Computed values

- Cd5S3Te2 (space group I-4m2): PBE lowest zone-center optical phonon frequency (negative if imaginary) 25.49 cm-1
- ZnTiO3 (space group Pna21): rigid-ion Morse (force field) (remark: doubtful) lowest zone-center optical phonon frequency (negative if imaginary) 58.85 cm-1
- Fe3Co2Ni (space group Cmmm): PET-OMat-S (machine-learned potential) lowest zone-center optical phonon frequency (negative if imaginary) 106.8 cm-1
- YAgF4 (space group R-3m): SevenNet-l3i5 (machine-learned potential) lowest zone-center optical phonon frequency (negative if imaginary) 59.54 cm-1
- CsTlP2S6 (space group Imm2): PET-OMat-S (machine-learned potential) (remark: doubtful: it relaxed to a cell whose proportions differ from the given one's by over 8%) lowest zone-center optical phonon frequency (negative if imaginary) 17.89 cm-1
- Ag2ZnSnO4 (space group C2/m): MACE-MPA-0 (machine-learned potential) lowest zone-center optical phonon frequency (negative if imaginary) 67.07 cm-1
- CdHgZn3S5 (space group R3m): PET-OMat-S (machine-learned potential) lowest zone-center optical phonon frequency (negative if imaginary) 27.91 cm-1
- CaAl2PbSi (space group P3m1): PET-OMat-S (machine-learned potential) lowest zone-center optical phonon frequency (negative if imaginary) 55.24 cm-1
- Ag2CdSn (space group P21/m): PET-MAD-S 1.6 (machine-learned potential) lowest zone-center optical phonon frequency (negative if imaginary) 41.26 cm-1
- Au3AgIn (space group P3m1): PET-OMAD-S (machine-learned potential) lowest zone-center optical phonon frequency (negative if imaginary) 57.59 cm-1
- ordered InP0.8Sb0.2 (space group I-4m2): PET-OMat-S (machine-learned potential) lowest zone-center optical phonon frequency (negative if imaginary) 37.43 cm-1
- In2AlAs2Sb (space group P3m1): PET-OMAD-S (machine-learned potential) lowest zone-center optical phonon frequency (negative if imaginary) 35.76 cm-1
- CoNiB (space group Fmmm): SevenNet-l3i5 (machine-learned potential) lowest zone-center optical phonon frequency (negative if imaginary) 89.21 cm-1
- Co3Pd (space group Pmmm): MACE-MPA-0 (machine-learned potential) lowest zone-center optical phonon frequency (negative if imaginary) 120.6 cm-1
- HgPBr (space group Cm): PBE+D3(BJ) lowest zone-center optical phonon frequency (negative if imaginary) 42.09 cm-1
- InGaS3 (space group C2/m): PET-OMAD-S (machine-learned potential) lowest zone-center optical phonon frequency (negative if imaginary) -63.43 cm-1